First-principles data

- Th$_{5}$Sb$_{4}$As (R$\bar{3}$m): r²SCAN+rVV10 Th 6d contribution to N(E$_{F}$) in states per eV per Th atom 0.80, Th 5f contribution to N(E$_{F}$) in states per eV per Th atom 0.43, Sb 5s contribution to N(E$_{F}$) in states per eV per Sb atom 0.006, Sb 5p contribution to N(E$_{F}$) in states per eV per Sb atom 0.10, As 4s contribution to N(E$_{F}$) in states per eV per As atom 0.006, As 4p contribution to N(E$_{F}$) in states per eV per As atom 0.071
- Ti3N2 (P-3m1): r2SCAN meta-GGA Ti 3d contribution to N(E$_{F}$) in states per eV per Ti atom 0.99, N 2p contribution to N(E$_{F}$) in states per eV per N atom 0.11
- YMgAl$_{4}$ (P$\bar{3}$m1): r2SCAN meta-GGA Y 4d contribution to N(E$_{F}$) in states per eV per Y atom 0.77, Al 3p contribution to N(E$_{F}$) in states per eV per Al atom 0.24
- Zr$_{2}$Se (Pnnm): r2SCAN meta-GGA Zr 4d contribution to N(E$_{F}$) in states per eV per Zr atom 0.80, Se 4p contribution to N(E$_{F}$) in states per eV per Se atom 0.053
- La$_{6}$Mg$_{5}$In (Cmmm): r2SCAN meta-GGA La 5d contribution to N(E$_{F}$) in states per eV per La atom 1.66, La 4f contribution to N(E$_{F}$) in states per eV per La atom 0.13, In 5s contribution to N(E$_{F}$) in states per eV per In atom 0.024, In 5p contribution to N(E$_{F}$) in states per eV per In atom 0.86
- Pd$_{2}$NbGa (P4/mmm): r2SCAN meta-GGA Pd 4d contribution to N(E$_{F}$) in states per eV per Pd atom 0.32, Nb 4d contribution to N(E$_{F}$) in states per eV per Nb atom 1.18, Ga 4s contribution to N(E$_{F}$) in states per eV per Ga atom 0.071, Ga 4p contribution to N(E$_{F}$) in states per eV per Ga atom 0.31
- ZrRh$_{2}$Si$_{2}$ (I4/mmm): r2SCAN meta-GGA Zr 4d contribution to N(E$_{F}$) in states per eV per Zr atom 0.73, Rh 4d contribution to N(E$_{F}$) in states per eV per Rh atom 0.30, Si 3p contribution to N(E$_{F}$) in states per eV per Si atom 0.13
- Ba$_{6}$MgZn$_{2}$ (Immm): r2SCAN meta-GGA Ba 5d contribution to N(E$_{F}$) in states per eV per Ba atom 0.81, Zn 3d contribution to N(E$_{F}$) in states per eV per Zn atom 0.004